[rev-vdW-DF2] Ir(CH3C(O)CHC(CH2)O)(CO)2 adsorbed on Si-terminated IrSi(011) (axes b < a < c) (remark: a bond is so stretched that an adsorbate may be little more than its pieces): shortest Ir–Si bond length between adsorbate and surface = 2.26 Å, shortest Ir(adsorbate)–Ir(surface) bond length = 2.76 Å, shortest C–Ir bond length between adsorbate and surface = 2.23 Å, shortest O–Si bond length between adsorbate and surface = 1.74 Å, largest C-C bond length inside the adsorbate = 1.49 Å, longest C-O bond length in the adsorbate = 1.35 Å